Simulation summary

Pd3Ni5Ge4 (Pm) / GGA-PBEsol / average DOS within approximately ±0.4 eV of the Fermi level 0.497 states/eV per atom
La3Ag2 (Fmmm) / DFT-LDA / average DOS within approximately ±0.4 eV of the Fermi level 1.246 states/eV per atom
Mo2Ga2C (P6_3/mmc), O_C, 25% O substitution / DFT-LDA (remark: doubtful: the cells may differ in a second way, such as a distortion that only some of them made, so their differences needn't come from the stated change) / average DOS within approximately ±0.4 eV of the Fermi level 0.482 states/eV per atom
Hf2ZrS4Te2 (P3m1), neutral Zr vacancy, 36-atom cell / r2SCAN+D3(BJ) / average DOS within approximately ±0.4 eV of the Fermi level 0.185 states/eV per atom